free-standing (110) slab of cubic (Fm-3m) HfO₂ with 8 cation layers, with 3 H2O taken up on each face per 36 Å² cell | one-shot HSE06 on r2SCAN+rVV10 orbitals and geometries (remark: not checked against measurements; the film left that phase as it relaxed, and what it became depends on the search) | slab energy in excess of the bulk crystal and free H₂O at 0 K, divided by the total area of both surfaces -0.773 J/m2 | formation energy relative to monoclinic P21/c bulk and gas-phase H₂O at 0 K 21.4 meV per cation
free-standing (010) slab of nonpolar orthorhombic (Pbcn) ZrO₂ with 2 cation layers, indexed on a 5.0 × 5.6 × 5.2 Å cell, bare | r2SCAN+rVV10 (remark: not checked against measurements; the Pbcn crystal isn't quite a minimum; the film left that phase as it relaxed, and what it became depends on the search) | surface excess energy per unit area relative to the parent crystal, averaged over both sides 1.430 J/m2 | E − E(bulk monoclinic P21/c) 1305.6 meV per cation | absolute vacuum-level difference between the two surfaces 0.00 eV
a free-standing (111) film of 5 cation layers cut from polar orthorhombic (Pca21) Hf0.5Zr0.5O2, polar axis c, Hf and Zr in alternate planes, with 2 × (O replaced by NH) on each face per 45 Å² cell | PBEsol on r2SCAN+rVV10 geometries (remark: not checked against measurements; includes the effect of the field from its faces' net charge) | excess energy normalised to surface area, averaged over both sides, taking the crystal and free NH₃ and H₂O at 0 K as zero 1.975 J/m2 | relative energy (references: monoclinic P21/c bulk, free NH₃ and free H₂O, 0 K) 614.7 meV per cation | ΔE per O → NH substitution vs. the bare slab (NH₃ in, H₂O out, negative if favorable) 0.885 eV